ωB97M-V/C-PCM//B3LYP-D4 predicts that OH⁻ attack on the Si-O bond of Si(OH)3-OH in water (no added explicit waters, c(etchant) = 1 mol dm⁻³, via an associative pathway) (remark: this method missed its lab check; the change with temperature is unreliable; with so few waters the barrier may be far off) has a log10 of the Eyring rate per bond in s⁻¹ (80 °C, 1 mol/L of etchant) of 5.1.
DLPNO-CCSD(T)/CBS//B3LYP-D4 plus ωB97M-V/SMD solvation gives the aqueous cleavage of the In-As bond of In(OH)2(H2O)-AsH2 (a cluster model of InAs) by HF (1 further explicit water, etchant at 1 mol/L, a path on which the metal first binds the new group) (remark: this method missed its lab check; the change with temperature is unreliable; the metal has fewer neighbors than in many solids, so may react far more easily than its film; the metal may hold too few waters; ωB97M-V's barriers on metals are below measured ones) a log10 of the Eyring rate per bond in s⁻¹ (80 °C, 1 mol/L of etchant) of -3.3.
PBE0-D3(BJ)/SMD//B3LYP-D4 gives the aqueous Si(OH)2F-OSi(OH)3 + H3PO4 reaction (Si–O cleavage, SiO2 cluster model) (2 additional explicit H₂O, etchant at 1 mol L⁻¹, associative reaction path) (remark: this method missed its lab check; the change with temperature is unreliable) a log10 of the Eyring rate per bond in s⁻¹ (80 °C, 1 mol/L of etchant) of 4.4 and a log10 of the Eyring rate per bond in s⁻¹ (160 °C, 1 mol/L of etchant) of 3.9.
r²SCAN-D4/SMD//B3LYP-D4 predicts that Hf–N bond breaking by HF(aq) aided by H3O⁺(aq) at an oxidized hafnium nitride surface (cluster model: HfF3-NHHf(OH)3) (explicit solvation by 3 extra waters, 1 molar etchant in preassociated form, bond from metal to entering group formed first) (remark: this method missed its lab check; the change with temperature is unreliable; the metal has fewer neighbors than in many solids, so may react far more easily than its film; the metal may hold too few waters; ωB97M-V's barriers on metals are below measured ones; forms with a further bridge, which can be much lower, were left out) has a log10 of the Eyring rate per bond in s⁻¹ (80 °C, 1 mol/L of preassociated etchant) of 6.2.